Cl-terminated α-cristobalite SiO2(101) (4.9 Cl/nm²), C atom (in CH3; bonded to 3 H, and to Si of the surface) of reacted AlMe3 (split into C2H6AlCl (with Cl from the slab, with no bond to the surface) and CH3 (on Si)), θ = 0.61 nm⁻² by HSE06 ΔSCF on r2SCAN+rVV10 geometries (remark: its lab check passed, but had no case like this; other products may be lower) -> C 1s core-level binding energy (CLBE, from the surface's pre-adsorption vacuum level, aligned to one measured peak) 289.71 eV
OH-terminated amorphous Al2O3 (7.2 OH nm⁻²), C atom (bonded to 2 H, C and S) of intact adsorbed HexSH, θ = 0.45 nm⁻² by PBEsol ΔSCF on r2SCAN+rVV10 geometries (remark: its lab check passed, but had no case like this; one small patch, and a learned potential made the glass; the surface is metastable, as it has a lower form) -> C 1s core-level binding energy (CLBE, from the surface's pre-adsorption vacuum level, aligned to one measured peak) 290.94 eV
hydroxylated monoclinic HfO2(-111), with 2.3 terminal OH and 2.3 bridging OH per nm², C atom (in C8H20N2OTa; bonded to 3 H and C; C-C 1.52 Å; one of 2 alike) of the adsorbed product of the step O-Ta(NtBu)(NEt2)2* + H2O → O-Ta(NtBu)(NEt2)(OH)* + HNEt2 (earlier: Ta(NtBu)(NEt2)3 binds at O-H and loses NEt2 as HNEt2), coverage 0.76 per nm² by HSE06 ΔSCF on r2SCAN+rVV10 geometries (remark: its lab check passed, but had no case like this; the product may have lower forms) -> C 1s core-level binding energy (CLBE, from the surface's pre-adsorption vacuum level, aligned to one measured peak) 290.26 eV
β-Si3N4(0001) with 6.0 NH2 and 6.0 NH per nm², C atom (in a molecule with no bond to the surface; bonded to 3 H and O; one of 3 alike) of intact adsorbed Si(nPr)(OMe)3, coverage 0.67 per nm² by r2SCAN ΔSCF on r2SCAN+rVV10 geometries (remark: its lab check passed, but had no case like this) -> C 1s core-level binding energy (CLBE, from the surface's pre-adsorption vacuum level, aligned to one measured peak) 291.41 eV